Within r2SCAN, ordered AlP0.5Sb0.5 (11-20) [R3m] (4.1 Å film) is found to have a computed direct gap Eg,dir of 2.221 eV.
GeSiO4 [P21] was studied in HSE06@PBE, where its computed direct gap Eg,dir equals 6.104 eV.